{"formula": "Ge2SnS3Se3", "sg": "P3m1", "xc": "r2SCAN+D3(BJ)", "crystallographic density Dx [g/cc]": 4.912, "average nearest-neighbor distance [Å]": 2.531, "a-axis length [Å]": 3.586, "unit cell dimension c [Å]": 18.13, "⟨d⟩ from the Ge site to its 6 NNs [Å]": 2.529}